First-principles data

When KRhS$_{2}$ (R$\bar{3}$m, #166) is calculated with DFT-HSE06, the formation energy from the elements is -0.65 eV per atom.

When SiGe$_{2}$ (P$\bar{3}$m1, #164) is calculated with DFT-r2SCAN, the formation energy from the elements is 0.01 eV per atom.

When K$_{4}$H$_{3}$F (I4/mmm, #139) is calculated with DFT-HSE06, the formation energy from the elements is -0.86 eV per atom.

When Mg3HgIr2Cu6 (R3m) is calculated with PET-MAD-S 1.6 (machine-learned potential), the formation energy from the elements is -0.13 eV per atom.